According to r²SCAN on r²SCAN+rVV10 geometries, a surface Si atom (bonded to 4 O; 2.4 Å below the surface's top heavy atom; one of 4 alike) of α-cristobalite SiO<sub>2</sub>(101) surface with 4.9 NH<sub>2</sub> groups per nm² (remark: one of several forms of this termination; the surface is metastable, as it has a lower form) has a Si Bader charge (ground state) of 3.24 e and a final-state Bader charge of Si, including the core-hole charge of 3.52 e.
At the LAK on r²SCAN geometries level, a Zn atom (bonded to 4 O; 3.69 Å from the defect) at an O vacancy holding one H (charge +1; as H on metal; the missing O was bonded to 3 Ga; nearest metals Ga at 1.7 Å, Ga at 2.0 Å, Ga at 2.7 Å, Zn at 3.2 Å and Zn at 3.2 Å) in amorphous Ga-Zn mixed oxide with a molar Ga-to-Zn ratio of 1:1 (remark: such values missed their lab check; a learned potential made the glass) shows a nuclear quadrupole coupling constant C_Q of ⁶⁷Zn of 15.7 MHz.
At the detailed balance with unit sticking on r²SCAN+rVV10//rev-vdW-DF2 level, SiCl<sub>2</sub>/Ir(111) (remark: the same calculation in rev-vdW-DF2 missed its lab check on binding energies) shows a log10 k<sub>des</sub>(200 °C) in s⁻¹ of -26.4, a log10 k<sub>des</sub>(300 °C) in s⁻¹ of -18.8 and a log10 k<sub>des</sub>(400 °C) in s⁻¹ of -13.5.
At the r²SCAN-D4//ωB97X-D3(BJ) level, the gas-phase dissociative electron attachment e⁻ + RuCpH → RuCp⁻ + H (remark: not checked against measurements; a ground state's spin is unsure) shows a reaction threshold energy from thermochemistry at 0 K of 2.55 eV.
At the r²SCAN+rVV10 level, wurtzite Al0.67Sc0.33N with Ga on 16.7% of the cation sites (stress-free, one quasi-random Al24Sc16Ga8N48 cell) shows an ECN(N) of 3.8 and an average bond length l<sub>av</sub> of N of 1.956 Å.
According to rev-vdW-DF2//r²SCAN+rVV10, the reaction HfCl4 → HfCl3* + Cl* at a full inhibitor layer of 2,2,6,6-tetramethyl-3,5-heptanedione (enol) (bound by Hthd → C11H19O2* + ½ H2; 1.3 per nm²), less one molecule per cell, on bare Cu(111) (1.48 nm² cell) (remark: not checked against measurements) has a ΔE‡ relative to the separated reactants of -0.91 eV, an activation barrier from the adsorbed state of 0.13 eV, a ΔE<sub>TS</sub> = E<sub>TS</sub>(with inhibitor) − E<sub>TS</sub>(without inhibitor), best site on each surface of -0.27 eV and a ΔE<sub>rxn</sub> (separated reactants → adsorbed products) of -0.98 eV.
According to r²SCAN, a pair made of a substitutional B impurity at the Si site and a substitutional B impurity at the C site (BSi–BC) in β-CSi (lowest formation energy configuration for each q) (remark: not checked against measurements) has an Ω<sub>rel</sub> at q = 0 of 0.0 Å³, a formation energy sensitivity to equibiaxial tensile strain in the (001) plane for the defect with charge 0, ∂E<sub>form</sub>/∂ε of -1 meV/%, a strain sensitivity of the defect formation energy under [110] uniaxial tensile stress, signed minimum over orientations (q = 0) of -2 meV/% and a strain derivative of the defect formation energy for uniaxial stress along [110] (tensile strain positive), charge state 0, maximum over defect orientations of 2 meV/%.
At the r²SCAN+rVV10//rev-vdW-DF2 level, BBB on Si-terminated tetragonal MoSi<sub>2</sub>(112) (remark: the same calculation in rev-vdW-DF2 missed its lab check) shows a formation energy w.r.t. BH<sub>3</sub>(g) + H<sub>2</sub>(g) of -1.85 eV.
At the r²SCAN+rVV10 level, a free-standing (0001) film of 3 cation layers cut from wurtzite (P63mc) AlN (2×2 cell, with 3 × (F⁻ added on the positive face and H⁺ added on the negative face) per 33 Å² cell) (remark: not checked against measurements) shows a layer-resolved ECoN, cation layer 1 from the positive (P+) polar surface of 3.8, a layer-resolved ECoN, cation layer 2 from the positive (P+) polar surface of 4.0 and a layer-resolved ECoN, cation layer 3 from the positive (P+) polar surface of 3.9.
At the PBEsol level, tetragonal ZrO<sub>2</sub>:Ba,Nb (P42/nmc, 3.12% Ba and 6.25% Nb relative to all cations) (unstressed, disorder represented by a single Zr<sub>29</sub>Nb<sub>2</sub>BaO<sub>64</sub> quasirandom cell) (remark: not checked against measurements; the tetragonal cell is distorted, and is tetragonal only on average) shows a short lattice constant of the pseudocubic cell of 5.091 Å, a pseudocubic lattice parameter b<sub>pc</sub>, with a<sub>pc</sub> ≤ b<sub>pc</sub> ≤ c<sub>pc</sub> of 5.106 Å and a longest pseudocubic lattice parameter of 5.211 Å.
At the r²SCAN level, an O vacancy in amorphous InGaZnO4 of low density (4.75 g/cm³) (168-atom sample no. 4, Fermi level at the conduction band minimum, against ½O2) (remark: a learned potential made the glass; not checked against measurements; corrected for the glass's own relaxation) shows an E<sub>form</sub>,min + E<sub>mig</sub> (long-range), charge +2 of 3.87 eV.
At the PBE0-D3(BJ)//ωB97X-D3(BJ) level, the gas-phase dissociation AsO(OH)2 → AsO(OH) + OH (remark: not checked against measurements) shows a bond dissociation energy D_0 of 1.63 eV.
According to HSE06, an N vacancy near the interface of Si3N4 on Si(001) (3.3 Å into the amorphous Si3N4 from interface 2, at a site bonded to 3 Si) (remark: one site in one model; this method missed its lab check) has a 0/-1 trap level above the silicon valence band edge of 0.00 eV, a (0/-1) charge transition level below the CBM of Si of 1.13 eV, a 0/-1 trap level above the valence band edge of amorphous Si<sub>3</sub>N<sub>4</sub> of 1.51 eV and an energy from the 0/-1 transition level up to the amorphous Si<sub>3</sub>N<sub>4</sub> CBM of 2.94 eV.
According to ωB97M-V//ωB97X-D3(BJ), gaseous RhCl(NH2)⁺ (cation of: amidochlororhodium) has a GS spin multiplicity of 3.
According to RPBE on rescaled r²SCAN geometries, C trapped at a vacancy of N in TaN (space group P-6m2) (C next to 6 Ta) (remark: not checked against measurements) has a binding energy of interstitial carbon to the vacancy excluding ZPE (positive for attraction) of 8.74 eV and a vacancy trap binding energy for the carbon interstitial (attraction positive, r2SCAN ZPVE included) of 8.73 eV.
According to RPBE//PBE0-D3(BJ), the gas-phase reaction N2H4 → NH2NH + H (remark: not checked against measurements) has a ΔH<sub>rxn</sub> at 298 K of 308.7 kJ mol⁻¹.